{"compound": "BiSnBS4", "space_group": "P21", "system": "at 300 K", "method": "r²SCAN+rVV10", "frequency below which heat is carried (50%) [cm-1]": 27, "frequency below which heat is carried (90%) [cm-1]": 201}
{"compound": "zircon DyO₄V", "system": "calculated at 600 K", "method": "r²SCAN", "lattice thermal conductivity within one 100 nm grain (a) [W/(m K)]": 3.1, "lattice thermal conductivity within one 100 nm grain (b) [W/(m K)]": 3.1, "lattice thermal conductivity within one 100 nm grain (c) [W/(m K)]": 4.0}
{"compound": "BaFe₂OS₂", "space_group": "No. 59", "method": "r²SCAN", "net moment [μB/atom]": 0.00}
{"compound": "platinum sulfide PtS₂", "space_group": "No. 186", "method": "r²SCAN and r²SCAN+rVV10", "remark": "signs depend on the cell's orientation", "ions' part of the Pockels coefficient (r33) [pm/V]": 0.29, "ions' part of the Pockels coefficient (r51) [pm/V]": 0.04, "ions' part of the Pockels coefficient (r13) [pm/V]": 0.04}
{"compound": "kilchoanite (Ca₃O₇Si₂)", "method": "r²SCAN", "rms displacement along one axis at 0 K (Ca) [Å]": 0.048, "rms displacement along one axis at 0 K (Si) [Å]": 0.042, "rms displacement along one axis at 0 K (O) [Å]": 0.057}
{"compound": "Cr₂O₁₃P₄", "space_group": "No. 14", "system": "calculated at 300 K", "method": "r²SCAN+U", "frequency below which heat is carried (50%) [cm-1]": 64, "frequency below which heat is carried (90%) [cm-1]": 239}
{"compound": "wolframite-type ScNbO4", "space_group": "P2/c", "system": "holes", "method": "r²SCAN + spin-orbit coupling", "Seebeck coefficient at 300 K (doping 1e+18 per cm³) [μV/K]": 749, "Seebeck coefficient at 300 K (doping 1e+19 per cm³) [μV/K]": 551, "Seebeck coefficient at 300 K (doping 1e+20 per cm³) [μV/K]": 354, "Seebeck coefficient at 300 K (doping 1e+21 per cm³) [μV/K]": 172}
{"compound": "gamma-SeO2", "space_group": "Pmc21", "method": "r²SCAN and r²SCAN+rVV10", "remark": "signs depend on the cell's orientation", "electrons' part of the Pockels coefficient (r51) [pm/V]": -1.54, "electrons' part of the Pockels coefficient (r33) [pm/V]": -2.30, "electrons' part of the Pockels coefficient (r13) [pm/V]": -1.10, "electrons' part of the Pockels coefficient (r42) [pm/V]": -0.47, "electrons' part of the Pockels coefficient (r23) [pm/V]": -0.40}